DFT results

According to MACE-MPA-0 (machine-learned potential), Tm-site Zr (Zr_Tm) in half-Heusler TmPtSb (1 in every 8 substituted) has a substitution energy E_sub of 0.66 eV.
According to PET-OMAD-S (machine-learned potential), the LaSc2Ga2 (100) surface in I4/mmm, #139 (6.6-Å-thick slab) has a surface energy per unit area of 1.02 J/m².
At the PET-OMAD-S (machine-learned potential) level, the KLiTlSb (11-20) surface in R3m, #160 (7.1-Å-thick slab) shows a surface energy per unit area of 0.36 J/m².
At the DFT-HSE06 level, the Mn2TiS4 (010) surface in Cm, #8 (4.8-Å-thick slab) shows a largest atomic spin magnetic moment of 3.761 μB.
At the DD-r²SCANH level, Ti-site vanadium in CaTiGeO5 in C2/c, #15 (1 in every 4 substituted) (remark: doubtful) shows a calculated maximum bandgap in the neighbourhood of the Fermi energy of 4.336 eV.
According to PBEsol+SOC, a thin film exposing the (001) face of neodymium monotelluride (about 10 Å thick, with yttrium in place of the outermost neodymium) has a total magnetic moment per atom of 0.62 μB/atom.
At the DFT-PBEsol level, ScMnRuSi2 in I-4m2, #119 shows a cell volume per atom of 14.9 Å³/atom.
According to vdW-DF, the (010) surface of MgHgS2 in Pmc21 (7.0 Å film) (remark: doubtful: it includes the strain energy of another functional's geometry) has a surface energy per unit area of 0.37 J/m².
At the WC level, Ir2RhPt in P4/mmm shows a DOS within ~0.4 eV of EF of 1.311 states/eV per atom.
According to TM, GaAl2In3P3Sb3 in Pmm2, #25 has a formation enthalpy of -0.14 eV atom⁻¹.
At the SCAN+rVV10 level, Pb5S4Se in I4/m, #87 shows a hole effective mass (harmonic mean over directions) of 0.140 m0.
According to DFT-r2SCAN, SrPt2Zn3 in P6/mmm has an a of 5.573 angstrom and a c of 4.090 angstrom.
At the PET-OMAD-S (machine-learned potential) level, the Hf2Nb2Zn (110) surface in I4/mmm, #139 (9.4-Å-thick slab) shows a surface energy per unit area of 1.81 J/m².
According to BEEF-vdW, the Mg2In5Bi (100) surface in Pbam, #55 (16.9-Å-thick slab) (remark: doubtful: the cells may differ in a second way, such as a distortion that only some of them made, so their differences needn't come from the stated change) has a work function φ of 4.15 eV.
According to DFT-HSE06, a (010) film of IrNiO4 (about 12 Å thick ({110} on the underlying tetragonal axes)) has a total magnetic moment per atom of 0.23 μB/atom.
According to MACE-MPA-0+D3(BJ) (machine-learned potential), lanthanum lutetium oxide in P3m1, #156 has a cell volume per atom of 14.3 Å³/atom.
According to DFT-r2SCAN, Mn substituting for Ag in hcp Ag in P63/mmc (1 in 36) (remark: doubtful: it includes the strain energy of another functional's geometry) has a substitution energy E_sub of 0.11 eV.
At the DFT-PBEsol level, TaNbMoP3 in Amm2, #38 shows a formation enthalpy of -0.96 eV atom⁻¹.
According to DFT-PBEsol, Ru5Ni3 in P-6m2 has a DOS within ~0.4 eV of EF of 1.206 states/eV per atom.
At the PET-OMAD-S (machine-learned potential) level, B-site P (P_B) in AlB2-type zirconium diboride (1 in every 16 substituted) shows a substitution energy E_sub of 1.14 eV.
According to WC, Mn2Co4AlGe in R-3m, #166 has a DOS within ~0.4 eV of EF of 0.501 states/eV per atom, a spin polarization near the Fermi level of 68.32 % and a largest atomic spin magnetic moment of 2.898 μB.
At the DFT-r2SCAN level, Cs2Pt3Te4 in Fmmm shows an a of 7.035 angstrom, a lattice parameter b of 12.19 angstrom, a c of 14.57 angstrom, a ρ of 7.234 g/cc, an average distance from each atom to its closest neighbor of 2.941 angstrom and a minimum distance between any two atoms of 2.635 angstrom.
At the DFT-r2SCAN level, HfZr7N4 in P3m1, #156 shows a bulk modulus K of 158 GPa.
According to DFT (LDA), a neutral Ge vacancy (site 2 of 2) in GeSi5 in R3 (48-atom cell, Si-rich) (remark: doubtful: it includes the strain energy of another functional's geometry) has a formation enthalpy of 3.57 eV.
According to DFT-r2SCAN, Zr2VCu3 in R-3m, #166 has a formation enthalpy of -0.06 eV atom⁻¹.
According to DFT (LDA), Ag2Cu3 in P4_2/m, #84 has a DOS within ~0.4 eV of EF of 0.274 states/eV per atom.
At the MACE-MPA-0 (machine-learned potential) level, Sc8SnSiGe2S4 in C2/m, #12 shows a cell volume per atom of 19.6 Å³/atom.
At the LAK level, Al substituting for Sn (next to 3 Si and 1 Sn) in Sn3Si5 in P3m1 (16.7% Al) shows a DOS within ~0.4 eV of EF of 0.138 states/eV per atom.
At the DFT-PBEsol level, Sn-site P (P_Sn) in cubic antiperovskite Ba3SnO (1 in every 7 substituted) shows a substitution energy E_sub of 0.15 eV.
According to PET-OMAD-S (machine-learned potential), Sr3PbGe2Se8 in C2 has a vt (polycrystal) of 1.672 km s⁻¹ and a θD from elastic constants of 183.2 K.
According to DFT-r2SCAN, the MnNiSn (110) surface in F-43m, #216 (10.2-Å-thick slab) has a calculated bandgap of 0.00 eV.
At the PET-OMat-S (machine-learned potential) level, the Ru2IrSi3 (101) surface in P4/mmm, #123 (11.2-Å-thick slab) shows a surface energy per unit area of 1.63 J/m².